Calculated properties

compound, space group, theory, N(E) within ~0.2 eV of EF [states/eV per atom], intraband plasma frequency ωp (isotropic average) [eV], intraband plasma energy for polarisation parallel to the basal plane [eV], unscreened plasma frequency along c [eV], directionally averaged resistivity–mean free path product [10⁻¹⁶ Ω m²], resistivity–mean free path product in the basal plane [10⁻¹⁶ Ω m²]
MoRh5, P-62m, r²SCAN, 1.088, 5.294, 4.702, 6.313, 7.596, 10.23